Simulation summary

We ran r2SCAN on Sr2CrWO6 (space group I4/mmm) and found that its magnetization M is 0.20 μB per atom.
When ScTiTa2CN3 (space group P3m1) is calculated with r2SCAN, the magnetization M is 0.00 μB per atom.
When PbPtTe (space group Pca21) is calculated with r2SCAN+rVV10, the magnetization M is 0.00 μB per atom.
We ran r2SCAN+rVV10 on AsSeI (space group P3m1) and found that its magnetization M is 0.00 μB per atom.